Calculated properties

We ran BLYP on ZnIr$_{3}$Sc$_{2}$ (11-20) in P-3m1, trigonal (thickness t = 13.3 Å) and found that its vacuum work function is 3.5 eV.
We ran PET-OMAD-S (machine-learned potential) on a neutral Se-on-As antisite in Y6SiAs2Se3 in C2/m (36-atom cell, from the pure elements) and found that its formation enthalpy is -0.5 eV.
We ran r²SCAN on a Fe$_{\mathrm{Al}}$ center in AlNiPtLa in R3m, rhombohedral (1/8 substitution) and found that its density of states within about 0.4 eV of the Fermi energy is 0.565 states/eV per atom, its spin polarisation in the vicinity of the Fermi level is -8.84 % and its highest spin moment of any atom is 3.049 μB.
We ran PBEsol on TaBa$_{2}$S$_{2}$Se$_{2}$ (001) in I4/mmm, tetragonal (thickness t = 16.1 Å) and found that its E$_{surf}$ is 0.3 J/m².
We ran r2SCAN+D3(BJ)-ATM on AgCu2PS4 in Pmn21 and found that its calculated largest energy gap near the Fermi level is 1.579 eV and its calculated energy separation between the highest filled and lowest empty states is 1.579 eV.
We ran vdW-DF-cx on an In$_{\mathrm{Mg}}$ center in GaMg in Cmcm, orthorhombic (1/12 substitution) (remark: doubtful: it includes the strain energy of another functional's geometry) and found that its ΔE$_{sub}$ is 0.4 eV.
We ran r²SCAN on In$_{3}$SbS$_{6}$ (010) in P2$_{1}$/m, monoclinic (thickness t = 3.8 Å) and found that its average distance from each atom to its closest neighbor is 2.417 Å, its vertical distance between the film's topmost and bottommost nuclei is 4.101 Å and its minimum distance between any two atoms is 2.346 Å.
When the (010) surface of AgGa2Al3 in C2/m (13.0 Å film) is calculated with PBEsol, the E$_{surf}$ is 0.9 J/m².